rhombohedral PdCoO2 (0001) on a hexagonal MoN (10-11) substrate, lattice match 2; r2SCAN+rVV10; separation work: 4.51 J m-2; shortest film–substrate distance: 1.98 Å; contact potential difference Φ(PdCoO2) − Φ(MoN): 0.519 eV
Fm-3m ScN(100) on Ia-3 Sc2O3(100), fit 2; r2SCAN+rVV10; separation work: 1.21 J m-2; shortest film–substrate distance: 2.07 Å; interfacial dipole: 0.588 eV
tetragonal CuAlSe2 (101)/tetragonal AgGaS2 (101) interface; r2SCAN+rVV10 with HSE06 band edges; band offset VBM(CuAlSe2) − VBM(AgGaS2): 0.563 eV; band offset CBM(CuAlSe2) − CBM(AgGaS2): 0.602 eV
Sc6CN2 (P-31m); GGA-PBEsol; formation energy per atom: -1.07 eV atom⁻¹
ReW9 (No. 123); r2SCAN, for its lowest face; surface energy γ: 3.47 J m-2; work function: 4.87 eV
P4132 Ta3Al2C(110) on F-43m BeS(110); r2SCAN+rVV10; shortest film–substrate distance: 2.23 Å; interfacial dipole: -0.507 eV
Cu2Hf2Th2O (No. 139); r²SCAN; formation energy per atom: -0.83 eV atom⁻¹
cubic Mo3Ga (100) on a cubic AuZn (100) substrate; r2SCAN+rVV10; separation work: 3.73 J m-2; shortest film–substrate distance: 2.55 Å; contact potential difference Φ(Mo3Ga) − Φ(AuZn): -0.455 eV
orthorhombic YGe3 (010) on a cubic NaCl (100) substrate, lattice match 2; r2SCAN+rVV10 (remark: this method failed a lab check: work of separation); separation work: 0.302 J m-2
Zn0.0625Cd0.9375Te/Zn0.25Mg0.75Te on Zn0.1875Cd0.8125Te(001); HSE06 + spin-orbit coupling; band offset CBM(Zn0.25Mg0.75Te) − CBM(Zn0.0625Cd0.9375Te): 0.752 eV; band offset VBM(Zn0.0625Cd0.9375Te) − VBM(Zn0.25Mg0.75Te): 0.514 eV; calculated Eg(Zn0.0625Cd0.9375Te): 1.28 eV; calculated Eg(Zn0.25Mg0.75Te): 2.55 eV
cubic LiCl (100)/cubic Mg3NF3 (100) interface; r2SCAN+rVV10 with HSE06 band edges; band offset VBM(LiCl) − VBM(Mg3NF3): -0.701 eV; band offset CBM(LiCl) − CBM(Mg3NF3): 1.71 eV
TaZrN2 (No. 194); r²SCAN; cell volume per atom: 11.2 Å³ per atom
inverse spinel SnZn2O4 (No. 91); r²SCAN; ρ: 6.42 g/cm3; decomposition energy ΔEd (compound minus competing phases): 8 meV atom⁻¹; cohesive energy of the solid: 4.24 eV atom⁻¹ [measured: SnZn2O4 (spinel, Fd-3m): density 6.393 g/cm³ (X-ray density)]
cubic PtAl (100) on a hexagonal Nb5N6 (10-10) substrate; r2SCAN+rVV10; separation work: 2.92 J m-2; shortest film–substrate distance: 2.00 Å; contact potential difference Φ(PtAl) − Φ(Nb5N6): 1.02 eV
hexagonal NbSe2 (0001) on a tetragonal SnO2 (101) substrate; r2SCAN+rVV10; shortest film–substrate distance: 2.88 Å; interfacial dipole: -0.603 eV
strontium gehlenite (Al2Sr2SiO7), (102) facet; r²SCAN; E_surf: 1.23 J m-2
amorphous Al0.7Sr0.3O1.35 on GaN; dielectric-dependent PBE0 (remark: a learned potential made the glass); calculated insulator band gap: 6.61 eV
Sn3Zn4CdHg3PbO16 (001) (No. 3); r²SCAN; E_surf: 0.70 J m-2
TiSi2 (010) (Cmcm)/hexagonal Li3P (0001) Schottky contact; r2SCAN+rVV10 with HSE06 band edges (remark: this method failed a lab check: a barrier's change between two metals on one substrate); ΦBn: -0.138 eV; ΦBp: 1.42 eV
Fm-3m Au(111) on Cmc21 Ge2ON2(100); r2SCAN+rVV10 with HSE06 band edges (remark: this method failed a lab check: a barrier's change between two metals on one substrate); ΦBn: 2.40 eV; ΦBp: 2.06 eV
F-43m CuI(110) on Ia-3 Y2O3(110); r2SCAN+rVV10; separation work: 0.545 J m-2; shortest film–substrate distance: 1.84 Å; interfacial dipole: 1.21 eV
hexagonal ZnO (11-20)/α-CdP2 (100) interface; r2SCAN+rVV10 with HSE06 band edges; band offset VBM(ZnO) − VBM(CdP2): -1.77 eV; band offset CBM(ZnO) − CBM(CdP2): -1.36 eV
cubic ScAl3 (100)/orthorhombic PbZrO3 (001) Schottky contact; r2SCAN+rVV10 with HSE06 band edges (remark: this method failed a lab check: a barrier's change between two metals on one substrate); ΦBn: 0.747 eV; ΦBp: 2.79 eV
fcc Pt (111) on a hexagonal BeO (11-20) substrate; r2SCAN+rVV10 (remark: this method failed a lab check: work of separation); separation work: 0.906 J m-2